formula, space group, method, remark, result
Hg4MnIn2Te8, I-4m2, r2SCAN+rVV10, -, elongation of the equilibrium shape 1; flatness of the equilibrium shape 1.013; share of the equilibrium shape on its main form of face 67 %; mean surface energy of the equilibrium shape 0.32 J/m²; formation energy of a 5 nm particle -0.224 eV per atom; sphericity of the equilibrium shape 0.90
Ti6N, P-31m, r2SCAN+rVV10, -, elongation of the equilibrium shape 1.19; flatness of the equilibrium shape 1; share of the equilibrium shape on its main form of face 37 %; mean surface energy of the equilibrium shape 2.383 J/m²; formation energy of a 5 nm particle -0.337 eV per atom; sphericity of the equilibrium shape 0.95
ZnIn2SnSb4, "I-42m, tetragonal", r2SCAN+rVV10, -, elongation of the equilibrium shape 1.09; flatness of the equilibrium shape 1; share of the equilibrium shape on its main form of face 47 %; mean surface energy of the equilibrium shape 0.62 J/m²; formation energy of a 5 nm particle 0.024 eV per atom; sphericity of the equilibrium shape 0.95
LaLuO2, R-3m, r2SCAN+rVV10, -, elongation of the equilibrium shape 1.02; flatness of the equilibrium shape 1; share of the equilibrium shape on its main form of face 50 %; mean surface energy of the equilibrium shape 1.342 J/m²; formation energy of a 5 nm particle -3.038 eV per atom; sphericity of the equilibrium shape 0.92
La4Ge2Bi, I-42d, r2SCAN+rVV10, -, elongation of the equilibrium shape 1.06; flatness of the equilibrium shape 1; share of the equilibrium shape on its main form of face 34 %; mean surface energy of the equilibrium shape 1.03 J/m²; formation energy of a 5 nm particle -0.778 eV per atom; sphericity of the equilibrium shape 0.98
ThSiS, "I4/mmm, tetragonal", r2SCAN+rVV10, -, elongation of the equilibrium shape 1; flatness of the equilibrium shape 1.68; share of the equilibrium shape on its main form of face 43 %; mean surface energy of the equilibrium shape 1.065 J/m²; formation energy of a 5 nm particle -1.327 eV per atom; sphericity of the equilibrium shape 0.88
ScTaGe, "P4/nmm, tetragonal", r2SCAN+rVV10, -, elongation of the equilibrium shape 1; flatness of the equilibrium shape 1.492; share of the equilibrium shape on its main form of face 33 %; mean surface energy of the equilibrium shape 1.86 J/m²; formation energy of a 5 nm particle -0.392 eV per atom; sphericity of the equilibrium shape 0.91
AlB2-type MgB2, P6/mmm, r2SCAN, -, elongation of the equilibrium shape 1; flatness of the equilibrium shape 1.15; share of the equilibrium shape on its main form of face 46 %; mean surface energy of the equilibrium shape 1.97 J/m²; formation energy of a 5 nm particle -0.035 eV per atom; sphericity of the equilibrium shape 0.96
ZrCoGa5, "P4/mmm, tetragonal", r2SCAN+rVV10, -, elongation of the equilibrium shape 1; flatness of the equilibrium shape 1.07; mean surface energy of the equilibrium shape 1.369 J/m²; formation energy of a 5 nm particle -0.256 eV per atom; sphericity of the equilibrium shape 0.93
Ti2Ta2C3, "C2/m, monoclinic", r2SCAN, -, elongation of the equilibrium shape 1.02; flatness of the equilibrium shape 1.05; share of the equilibrium shape on its main form of face 63.6 %; mean surface energy of the equilibrium shape 2.20 J/m²; formation energy of a 5 nm particle -0.637 eV per atom; sphericity of the equilibrium shape 0.83
Sc2GeSe, "R-3m, rhombohedral", r2SCAN, -, elongation of the equilibrium shape 1.01; flatness of the equilibrium shape 1; share of the equilibrium shape on its main form of face 98 %; mean surface energy of the equilibrium shape 0.738 J/m²; formation energy of a 5 nm particle -1.282 eV per atom; sphericity of the equilibrium shape 0.81
LaB12, Fm-3m, r2SCAN, -, elongation of the equilibrium shape 1; flatness of the equilibrium shape 1; mean surface energy of the equilibrium shape 2.33 J/m²; formation energy of a 5 nm particle -0.037 eV per atom; sphericity of the equilibrium shape 0.98; share of the equilibrium shape on {100} 0.0 %
TaN, P-62m, r2SCAN, -, elongation of the equilibrium shape 1; flatness of the equilibrium shape 1.223; share of the equilibrium shape on its main form of face 52 %; mean surface energy of the equilibrium shape 2.77 J/m²; formation energy of a 5 nm particle -1.110 eV per atom; sphericity of the equilibrium shape 0.95
Hf6ON, "R-3, rhombohedral", r2SCAN, -, elongation of the equilibrium shape 1; flatness of the equilibrium shape 1; mean surface energy of the equilibrium shape 2.08 J/m²; formation energy of a 5 nm particle -0.973 eV per atom; sphericity of the equilibrium shape 0.95
Ce3GeTe2, "C2/m, monoclinic", r2SCAN+rVV10, -, elongation of the equilibrium shape 1; flatness of the equilibrium shape 1; mean surface energy of the equilibrium shape 0.717 J/m²; formation energy of a 5 nm particle -1.291 eV per atom
LaNi4Rh, "Cmmm, orthorhombic", r2SCAN, -, elongation of the equilibrium shape 1.08; flatness of the equilibrium shape 1.03; share of the equilibrium shape on its main form of face 23 %; mean surface energy of the equilibrium shape 1.849 J/m²; formation energy of a 5 nm particle -0.084 eV per atom; sphericity of the equilibrium shape 0.97
Ti3Bi, Cmcm, r2SCAN, -, elongation of the equilibrium shape 1.35; flatness of the equilibrium shape 1.098; share of the equilibrium shape on its main form of face 40 %; mean surface energy of the equilibrium shape 1.02 J/m²; formation energy of a 5 nm particle 0.012 eV per atom
Hf6PtAl2, P-62m, r2SCAN, -, elongation of the equilibrium shape 1; flatness of the equilibrium shape 1.034; share of the equilibrium shape on its main form of face 48 %; mean surface energy of the equilibrium shape 2.02 J/m²; formation energy of a 5 nm particle -0.203 eV per atom; sphericity of the equilibrium shape 0.96
BaAg2Te2, "Pnma, orthorhombic", r2SCAN+rVV10, with most of the surface rearranged, elongation of the equilibrium shape 1.1; flatness of the equilibrium shape 1.083; share of the equilibrium shape on its main form of face 40 %; mean surface energy of the equilibrium shape 0.56 J/m²; formation energy of a 5 nm particle -0.784 eV per atom; sphericity of the equilibrium shape 0.94
NbNiB2, "Pnma, orthorhombic", r2SCAN, -, elongation of the equilibrium shape 1.03; flatness of the equilibrium shape 1.04; share of the equilibrium shape on its main form of face 29 %; mean surface energy of the equilibrium shape 2.978 J/m²; formation energy of a 5 nm particle -0.446 eV per atom; sphericity of the equilibrium shape 0.95
Hf2Ga, "I4/mcm, tetragonal", r2SCAN, -, elongation of the equilibrium shape 1; flatness of the equilibrium shape 1.05; mean surface energy of the equilibrium shape 1.98 J/m²; formation energy of a 5 nm particle -0.165 eV per atom; sphericity of the equilibrium shape 0.97
BaAg3Sb2, C2/m, r2SCAN+rVV10, -, elongation of the equilibrium shape 1.08; flatness of the equilibrium shape 1.14; share of the equilibrium shape on its main form of face 18 %; mean surface energy of the equilibrium shape 0.69 J/m²; formation energy of a 5 nm particle -0.318 eV per atom; sphericity of the equilibrium shape 0.94
Hf7ZrO16, P-1, r2SCAN, -, elongation of the equilibrium shape 1.1; flatness of the equilibrium shape 1.06; share of the equilibrium shape on its main form of face 15 %; mean surface energy of the equilibrium shape 1.50 J/m²; formation energy of a 5 nm particle -3.652 eV per atom; sphericity of the equilibrium shape 0.915
BaGeN2, Pbca, r2SCAN, -, elongation of the equilibrium shape 1.06; flatness of the equilibrium shape 1.14; share of the equilibrium shape on its main form of face 27 %; mean surface energy of the equilibrium shape 1.05 J/m²; formation energy of a 5 nm particle -0.493 eV per atom; sphericity of the equilibrium shape 0.932